When the orthorhombic Cu2Sr3O5 (010) surface [Immm] (film thickness 5.9 Å) is calculated with HSE, the theoretical Eg (direct) is 1.270 eV.
We ran WC on a substitutional aluminum impurity at the lithium site in tetragonal Ni2LiP2 [I4/mmm] (1 out of 5) and found that its electronic density of states near the Fermi level (within about 0.4 eV) is 0.476 states/eV per atom.